First-principles data

Within binary-encounter-Bethe (BEB) theory on G0W0 levels//ωB97X-D3(BJ), gaseous ReBr (name: rhenium monobromide) (remark: not checked against measurements; a ground state's spin is unsure) is found to have a peak electron-impact total ionization cross section (TICS) of 10.8 Å² and a position of the maximum in the electron ionisation cross-section of 60 eV.
Within rev-vdW-DF2//r2SCAN+rVV10, the removal of one surface atom as NbI3(g) on initially unpassivated niobium (110) surface with iodine adsorbed to an areal density of 3.3 atoms/nm² (0.92 nm² surface cell) (remark: not checked against measurements; an upper bound) is found to have a lowest removal energy found among the sites, with any ligands supplied by the surface of 9.88 eV.